Computed values

PBE0-D3(BJ)/SMD//B3LYP-D4 predicts that the rupture of the Si–N linkage upon H2PO4⁻ attack on SiH(OH)2–NHSiH3 (a molecular model of silicon nitride) in aqueous media (3 extra explicit H2O, [etchant] = 1 M, associative pathway) (remark: this method missed its lab check) has a ΔGRC relative to isolated reactants (T = 25 °C) of -2.2 kJ/mol, a ΔG of TS1 for Si-O bond formation at 25 °C with respect to the separate reactants of 55.8 kJ/mol, a ΔG(separated reactants → intermediate adduct) at 25 °C of 5.1 kJ/mol and a G_rel of the product complex (25 °C, reference: infinitely separated reactants) of -30.6 kJ/mol. PBE0-D3(BJ)/SMD//B3LYP-D4 predicts that HF-mediated In–As bond scission in the InAs model cluster In(OH)2(H2O)-AsH2 in water (microsolvated by 6 extra waters, 1 mol/L etchant, metal binds the entering ligand first) (remark: this method missed its lab check; includes the metal's uptake of water; the metal may hold too few waters) has a ΔGRC relative to isolated reactants (T = 25 °C) of -36.5 kJ/mol, a Gibbs free energy of the first transition state (H transfer) relative to the separated reactants at 25 °C of 48.1 kJ/mol, a first-intermediate Gibbs energy relative to separated reactants, bond unbroken and no new group apart from water on the metal at 25 °C of 25.2 kJ/mol, a G(TS2) − ΣG(isolated reactants) for the In–F bond-forming step at 25 °C of 37.1 kJ/mol, a Gibbs free energy of the second intermediate (bond intact, new non-water ligand on the metal) relative to the separated reactants at 25 °C of 11.7 kJ/mol and a relative Gibbs energy of TS3 (In-As scission, 25 °C, separated reactants = 0) of 27.8 kJ/mol. ωB97M-V/C-PCM//B3LYP-D4 gives the aqueous cleavage of the Y-O bond of Y(OH)F(H2O)-OY(OH)2(H2O) (a cluster model of Y2O3) by HCl (3 further explicit waters, etchant at 1 mol/L, its parts already together, a path on which the metal first binds the new group) (remark: this method missed its lab check; includes the metal's uptake of water; the metal may hold too few waters; forms with a further bridge, which can be much lower, were left out) a ΔGRC relative to isolated reactants (T = 25 °C) of -194.0 kJ/mol, a ΔG of TS1 for Y-Cl bond formation at 25 °C with respect to the separate reactants of -178.3 kJ/mol, a ΔG_TS2 relative to the free reactants (Y-O breaking, T = 25 °C) of -148.2 kJ/mol and a G_rel of the product complex (25 °C, reference: infinitely separated reactants) of -171.0 kJ/mol. ωB97M-V/C-PCM//B3LYP-D4 predicts that the aqueous reaction in which water, with the help of ethane-1,2-diamine, splits the Si–C bond of Si(OH)F2–CH3 (a cluster model of a low-dielectric-constant organosilicate) (3 extra explicit H2O, [etchant] = 1 M, associative pathway) (remark: this method missed its lab check) has a ΔGRC relative to isolated reactants (T = 25 °C) of 1.5 kJ/mol, a Gibbs free energy of the first transition state (Si-O bond formation and 2 H transfers) relative to the separated reactants at 25 °C of 34.1 kJ/mol, a ΔG(separated reactants → intermediate adduct) at 25 °C of -5.5 kJ/mol, a ΔG(isolated reactants → transition state 2) for Si–C cleavage accompanied by H transfer at 25 °C of 144.6 kJ/mol and a G_rel of the product complex (25 °C, reference: infinitely separated reactants) of -71.5 kJ/mol. ωB97M-V/SMD//B3LYP-D4 predicts that the aqueous oxidation of the Si-As bond of SiH2(OH)-AsH2 (a cluster model of arsenic-doped silicon) by H2O2 with HF (microsolvated by 3 additional waters, 1 M etchant with its components preassociated, oxidation via a stepwise route) (remark: this method missed its lab check) has a ΔGRC relative to isolated reactants (T = 25 °C) of 19.1 kJ/mol, a ΔG(separated reactants → intermediate adduct) at 25 °C of 82.7 kJ/mol, a free energy of the second TS referenced to infinitely separated reactants (As–O forms, Si–As breaks, O–O breaks, 2 H transfers) at 25 °C of 86.1 kJ/mol and a G_rel of the product complex (25 °C, reference: infinitely separated reactants) of -380.8 kJ/mol. ωB97M-V/C-PCM//B3LYP-D4 gives F⁻ attack on a SiF3-N(CH3)SiH3 cluster representing SiCN with Si–N bond rupture in aqueous medium (3 extra explicit H2O, [etchant] = 1 M, associative pathway) (remark: this method missed its lab check) a ΔGRC relative to isolated reactants (T = 25 °C) of 39.2 kJ/mol, a G_rel of the 1st intermediate (adduct, T = 25 °C, referenced to separated reactants) of -25.1 kJ/mol, a G(TS2) − ΣG(isolated reactants) for the Si–O bond-forming step at 25 °C of 2.9 kJ/mol, a free energy of intermediate 2 (an adduct) with respect to the isolated reactants at 25 °C of -0.5 kJ/mol, a ΔG(TS3, 2 H transfers) vs. separated reactants at 25 °C of 11.0 kJ/mol and a Gibbs free energy change for forming the third intermediate (adduct) from the isolated reactants at 25 °C of -54.7 kJ/mol. r2SCAN-D4/SMD//B3LYP-D4 predicts that HCl-mediated In–N bond scission in the InN model cluster In(NH2)2(NH3)-NHIn(NH2)2(NH3) in water (3 additional explicit water molecules, 1 M preassociated etchant, incoming ligand binds to the metal first) (remark: this method missed its lab check; includes the metal's uptake of water; the metal may hold too few waters; forms with a further bridge, which can be much lower, were left out) has a ΔGRC relative to isolated reactants (T = 25 °C) of -295.3 kJ/mol, a ΔG of TS1 for In-Cl bond formation at 25 °C with respect to the separate reactants of -275.0 kJ/mol, a Gibbs energy with respect to the infinitely separated reactants of the intermediate with the bond intact and a new group other than water coordinated to the metal at 25 °C of -284.8 kJ/mol, a ΔG_TS2 relative to the free reactants (In-N breaking, T = 25 °C) of -235.2 kJ/mol and a G_rel of the product complex (25 °C, reference: infinitely separated reactants) of -260.6 kJ/mol. PBE0-D3(BJ)/SMD//B3LYP-D4 predicts that the aqueous cleavage of the Ge-O bond of GeH2(GeH3)-OH (a cluster model of germanium) by water (associative pathway in pure water, 3 extra explicit H2O) (remark: this method missed its lab check) has a ΔGRC relative to isolated reactants (T = 25 °C) of 10.3 kJ/mol, a ΔG(separated reactants → intermediate adduct) at 25 °C of 97.1 kJ/mol and a G_rel of the product complex (25 °C, reference: infinitely separated reactants) of 12.6 kJ/mol. LC-ωPBE-D3(BJ)/SMD//B3LYP-D4 gives B-O bond cleavage in the borosilicate glass cluster model B(OH)F-OSi(OH)3 by HF together with H3PO4 in aqueous solution (microsolvated by 3 additional H2O, c(preassociated etchant) = 1 mol/L, associative path) (remark: this method missed its lab check) a ΔGRC relative to isolated reactants (T = 25 °C) of 19.1 kJ/mol, a first transition-state free energy with respect to infinitely separated reactants (boron–fluorine bond formation and hydrogen transfer, 25 °C) of 37.3 kJ/mol, a G_rel of the 1st intermediate (adduct, T = 25 °C, referenced to separated reactants) of -7.1 kJ/mol, a Gibbs free energy of TS2 (2 H transfers) relative to the separated reactants at 25 °C of 6.7 kJ/mol, a free energy of intermediate 2 (an adduct) with respect to the isolated reactants at 25 °C of -21.3 kJ/mol and a G_rel of the product complex (25 °C, reference: infinitely separated reactants) of -17.5 kJ/mol. LC-ωPBE-D3(BJ)/SMD//B3LYP-D4 predicts that the Si-Ge bond-breaking step in wet etching of SiGe (modeled by the SiH2(GeH3)-GeH3 cluster) by liquid water (associative pathway in pure water, 6 extra explicit H2O) (remark: this method missed its lab check) has a ΔGRC relative to isolated reactants (T = 25 °C) of 19.4 kJ/mol, a G_rel of the 1st intermediate (adduct, T = 25 °C, referenced to separated reactants) of 98.9 kJ/mol, a ΔG_TS2 relative to the free reactants (Si-Ge breaking, T = 25 °C) of 115.4 kJ/mol, a ΔG(IM2) relative to isolated reactants (bond cleaved, new group on central atom, T = 25 °C) of 108.1 kJ/mol and a G_rel of the product complex (25 °C, reference: infinitely separated reactants) of -27.8 kJ/mol. PBE0-D3(BJ)/SMD//B3LYP-D4 gives the H2O2-mediated scission of Ge-O in Ge(OH)3-OH, in water, with H2O2 keeping its O-O bond (3 extra explicit H2O, [etchant] = 1 M, associative pathway) (remark: this method missed its lab check) a ΔGRC relative to isolated reactants (T = 25 °C) of 16.0 kJ/mol and a Gibbs free energy change for forming the third intermediate (adduct) from the isolated reactants at 25 °C of 41.8 kJ/mol. PBE0-D3(BJ)/SMD//B3LYP-D4 predicts that the aqueous cleavage of the Si-O bond of SiF3-OAl(OH)3⁻ (a cluster model of a silicate of Al) by F⁻ (3 extra explicit H2O, [etchant] = 1 M, associative pathway) (remark: this method missed its lab check; continuum solvation is poor at so high a charge; includes the metal's uptake of water; the metal may hold too few waters; forms with a further bridge, which can be much lower, were left out) has a ΔGRC relative to isolated reactants (T = 25 °C) of 36.0 kJ/mol, a G_rel of the 1st intermediate (adduct, T = 25 °C, referenced to separated reactants) of 5.8 kJ/mol, a G(TS2) − ΣG(isolated reactants) for the Si–O bond-forming step at 25 °C of 42.7 kJ/mol, a free energy of intermediate 2 (an adduct) with respect to the isolated reactants at 25 °C of 34.5 kJ/mol, a ΔG(TS3, 2 H transfers) vs. separated reactants at 25 °C of 51.1 kJ/mol and a Gibbs free energy change for forming the third intermediate (adduct) from the isolated reactants at 25 °C of 20.6 kJ/mol. PBE0-D3(BJ)/SMD//B3LYP-D4 gives H3O⁺-assisted cleavage of the Si–O bond by HF in water for the SiH(GeH3)2-OH cluster model of SiGe (microsolvated by 3 additional H2O, c(preassociated etchant) = 1 mol/L, associative path) (remark: this method missed its lab check) a ΔGRC relative to isolated reactants (T = 25 °C) of 12.5 kJ/mol, a Gibbs free energy of the first transition state (Si-F bond formation and 3 H transfers) relative to the separated reactants at 25 °C of 47.6 kJ/mol, a ΔG(separated reactants → intermediate adduct) at 25 °C of 22.6 kJ/mol and a G_rel of the product complex (25 °C, reference: infinitely separated reactants) of 8.5 kJ/mol. PBE0-D3(BJ)/SMD//B3LYP-D4 predicts that the In-As bond-breaking step in wet etching of InAs (modeled by the In(OH)2(H2O)-AsH2 cluster) by liquid water (no extra explicit H2O, [etchant] = 1 M, hydrolytic pathway) (remark: this method missed its lab check; includes the metal's uptake of water; the metal may hold too few waters) has a ΔGRC relative to isolated reactants (T = 25 °C) of -0.2 kJ/mol, a free energy of the first TS referenced to the isolated reactants, 2 H transferred, T = 25 °C of 101.6 kJ/mol, a G_rel of the intermediate (bond retained, no new ligand but H₂O on the metal, T = 25 °C, isolated reactants as zero) of 59.4 kJ/mol and a G_rel of the product complex (25 °C, reference: infinitely separated reactants) of 72.2 kJ/mol. PBE0-D3(BJ)/SMD//B3LYP-D4 predicts that the aqueous oxidation of the Ge-H bond of Ge(SiH3)2(OH)-H (a cluster model of SiGe) by H2O2 (3 further explicit waters, etchant at 1 mol/L, multistep oxidation) (remark: this method missed its lab check) has a ΔGRC relative to isolated reactants (T = 25 °C) of 16.6 kJ/mol, a Gibbs free energy of the first transition state (Ge-O bond formation and 3 H transfers) relative to the separated reactants at 25 °C of 97.0 kJ/mol, a ΔG(separated reactants → intermediate adduct) at 25 °C of 88.5 kJ/mol, a ΔG(TS2) vs. separated reactants (H–O forming, Ge–H and O–O breaking, 25 °C) of 142.4 kJ/mol and a G_rel of the product complex (25 °C, reference: infinitely separated reactants) of -362.1 kJ/mol. ωB97M-V/C-PCM//B3LYP-D4 gives the aqueous cleavage of the Si-N bond of Si(OPO(OH)2)(OH)2-NHSiH3 (a cluster model of nitride in phosphoric acid) by water (helped by NH3) (3 further explicit waters, etchant at 1 mol/L, associative path) (remark: this method missed its lab check) a ΔGRC relative to isolated reactants (T = 25 °C) of -46.2 kJ/mol, a first transition-state free energy with respect to infinitely separated reactants (silicon–oxygen bond formation and hydrogen transfer, 25 °C) of 16.6 kJ/mol, a ΔG(separated reactants → intermediate adduct) at 25 °C of -37.6 kJ/mol, a ΔG_TS2 relative to the free reactants (Si-N breaking, T = 25 °C) of -38.3 kJ/mol and a G_rel of the product complex (25 °C, reference: infinitely separated reactants) of -74.7 kJ/mol. PBE0-D3(BJ)/SMD//B3LYP-D4 gives H3PO4-mediated W–O bond scission in the WO3 model cluster WO2(OH)-OWO2OH in water (microsolvated by 6 extra waters, 1 mol/L etchant, metal binds the entering ligand first) (remark: this method missed its lab check; includes the metal's uptake of water; the metal may hold too few waters; forms with a further bridge, which can be much lower, were left out) a ΔGRC relative to isolated reactants (T = 25 °C) of -37.8 kJ/mol, a ΔG of TS1 for W-O bond formation at 25 °C with respect to the separate reactants of -18.7 kJ/mol, a Gibbs energy with respect to the infinitely separated reactants of the intermediate with the bond intact and a new group other than water coordinated to the metal at 25 °C of -40.6 kJ/mol and a G_rel of the product complex (25 °C, reference: infinitely separated reactants) of -31.0 kJ/mol. LC-ωPBE-D3(BJ)/SMD//B3LYP-D4 predicts that HF-mediated Ga–As bond scission in the GaAs model cluster Ga(OH)2(H2O)-AsH2 in water (microsolvated by 6 extra waters, 1 mol/L etchant, metal binds the entering ligand first) (remark: this method missed its lab check; includes the metal's uptake of water; the metal may hold too few waters) has a ΔGRC relative to isolated reactants (T = 25 °C) of -18.5 kJ/mol, a ΔG of TS1 for Ga-F bond formation at 25 °C with respect to the separate reactants of 18.4 kJ/mol, a ΔG(INT1) at 25 °C relative to separated reactants (scissile bond intact, incoming non-water ligand coordinated to the metal) of -24.1 kJ/mol, a Gibbs free energy of TS2 (2 H transfers) relative to the separated reactants at 25 °C of 34.1 kJ/mol, a Gibbs free energy of the second intermediate (bond intact, new non-water ligand on the metal) relative to the separated reactants at 25 °C of -0.7 kJ/mol and a G_rel of the product complex (25 °C, reference: infinitely separated reactants) of -19.0 kJ/mol. ωB97M-V/C-PCM//B3LYP-D4 predicts that the aqueous oxidation of the Si-Si bond of SiH2-SiH2 in the ring SiH2(SiH2)4 (a cluster model of amorphous silicon) by peracetic acid (with 3 extra water molecules treated explicitly, 1 mol L⁻¹ etchant, oxidation via a multistep mechanism) (remark: this method missed its lab check) has a ΔGRC relative to isolated reactants (T = 25 °C) of 26.7 kJ/mol, a ΔG(separated reactants → intermediate adduct) at 25 °C of 106.0 kJ/mol, a free energy of the second transition state (Si–O bond forming, Si–Si and O–O bonds breaking, hydrogen transfer) with respect to the isolated reactants at 25 °C of 119.2 kJ/mol and a G_rel of the product complex (25 °C, reference: infinitely separated reactants) of -463.2 kJ/mol. PBE0-D3(BJ)/SMD//B3LYP-D4 gives the aqueous cleavage of the Si-N bond of Si(NH2)2(OH)-NH2 (a cluster model of silicon nitride) by HF with H3PO4 (3 further explicit waters, etchant at 1 mol/L, its parts already together, associative path) (remark: this method missed its lab check) a ΔGRC relative to isolated reactants (T = 25 °C) of -30.2 kJ/mol, a first transition-state free energy with respect to infinitely separated reactants (silicon–fluorine bond formation and hydrogen transfer, 25 °C) of -13.6 kJ/mol, a G_rel of the 1st intermediate (adduct, T = 25 °C, referenced to separated reactants) of -55.9 kJ/mol, a free energy of intermediate 2 (an adduct) with respect to the isolated reactants at 25 °C of -43.5 kJ/mol, a Gibbs free energy change for forming the third intermediate (adduct) from the isolated reactants at 25 °C of -98.1 kJ/mol and a G(INT4, adduct) − G(separated reactants) at 25 °C of -76.9 kJ/mol. ωB97M-V/C-PCM//B3LYP-D4 gives the oxidative attack of aqueous HO2⁻ on the Si–Ge bond of the Si(GeH3)(OH)2–GeH3 cluster model of SiGe (1 extra explicit H2O, 1 M etchant, multistep oxidation) (remark: this method missed its lab check; with so few waters the separated reactants lie too high, so the etchant seems too reactive) a ΔGRC relative to isolated reactants (T = 25 °C) of -27.7 kJ/mol, a ΔG of TS1 for Si-O bond formation at 25 °C with respect to the separate reactants of -6.8 kJ/mol, a ΔG(separated reactants → intermediate adduct) at 25 °C of -42.4 kJ/mol, a Gibbs free energy of TS2 (Ge–O bond formation, Si–Ge and O–O bond cleavage, H transfer) relative to the separated reactants at 25 °C of -26.2 kJ/mol and a G_rel of the product complex (25 °C, reference: infinitely separated reactants) of -493.3 kJ/mol. r2SCAN-D4/SMD//B3LYP-D4 predicts that HF2⁻-induced cleavage of the Sn-O bond in the Sn(CH3)(OH)2-OSn(OH)2CH3 cluster model of a tin-oxo resist, in aqueous solution (microsolvated by 3 extra waters, 1 mol/L etchant, metal binds the entering ligand first) (remark: this method missed its lab check; includes the metal's uptake of water; the metal may hold too few waters; forms with a further bridge, which can be much lower, were left out) has a ΔGRC relative to isolated reactants (T = 25 °C) of -18.9 kJ/mol, a ΔG(INT1) at 25 °C relative to separated reactants (scissile bond intact, incoming non-water ligand coordinated to the metal) of -48.0 kJ/mol, a G(TS2) − ΣG(isolated reactants) for the Sn–F bond-forming step at 25 °C of -27.4 kJ/mol, a Gibbs free energy of the second intermediate (bond intact, new non-water ligand on the metal) relative to the separated reactants at 25 °C of -76.8 kJ/mol, a relative Gibbs energy of TS3 (Sn-O scission, 25 °C, separated reactants = 0) of -42.9 kJ/mol and a G_rel of the product complex (25 °C, reference: infinitely separated reactants) of -58.1 kJ/mol. ωB97M-V/C-PCM//B3LYP-D4 predicts that the aqueous cleavage of the Si-H bond of SiH(NH2)2-H (a cluster model of hydrogen-rich nitride or polysilazane) by F⁻ (3 further explicit waters, etchant at 1 mol/L, associative path) (remark: this method missed its lab check) has a ΔGRC relative to isolated reactants (T = 25 °C) of 39.7 kJ/mol, a Gibbs free energy of the first transition state (Si-O bond formation and 2 H transfers) relative to the separated reactants at 25 °C of 82.9 kJ/mol, a G_rel of the 1st intermediate (adduct, T = 25 °C, referenced to separated reactants) of 10.1 kJ/mol, a G(TS2) − ΣG(isolated reactants) for the Si–F bond-forming step at 25 °C of 64.3 kJ/mol, a free energy of intermediate 2 (an adduct) with respect to the isolated reactants at 25 °C of 33.9 kJ/mol and a relative Gibbs energy of TS3 (Si-H scission, 25 °C, separated reactants = 0) of 79.4 kJ/mol. LC-ωPBE-D3(BJ)/SMD//B3LYP-D4 predicts that the Si(OSiH3)2(SiH3)-H cluster (model of silicon's native oxide) with its Si-H bond oxidized by H2O2 and NH3 in aqueous solution (microsolvated by 3 additional waters, 1 M etchant with its components preassociated, oxidation via a stepwise route) (remark: this method missed its lab check) has a ΔGRC relative to isolated reactants (T = 25 °C) of 32.6 kJ/mol, a first transition-state free energy with respect to infinitely separated reactants (silicon–oxygen bond formation and hydrogen transfer, 25 °C) of 41.6 kJ/mol, a ΔG(separated reactants → intermediate adduct) at 25 °C of 28.6 kJ/mol, a ΔG‡ of TS2 for H transfer with O–H formation, Si–H cleavage and O–O cleavage at 25 °C, measured from the separated reactants of 102.0 kJ/mol and a G_rel of the product complex (25 °C, reference: infinitely separated reactants) of -436.6 kJ/mol.